First-principles data

| Crystal | Space group | Method | Formation energy from the elements [eV atom⁻¹] |
|---|---|---|---|
| ZrTiN | Cmmm, orthorhombic | DFT-PBEsol | -1.4 |